1. Ir (Fm-3m, cubic), decohesion at a (111) layer of magnesium atoms substituting for iridium, 3.91 Mg atoms/nm² (1 per 4 primitive surface cells), charge-neutral supercell, cleaved between atomic layers 2.22 Å apart: r2SCAN+rVV10 on r2SCAN geometries (remark: the same calculation in r2SCAN missed its lab check) change in the relaxed work of separation per Mg atom (its segregation energy from the crystal to the new surface, negative if it embrittles) -0.40 eV, relative change in the relaxed work of separation (from the pure crystal's) -4.3 %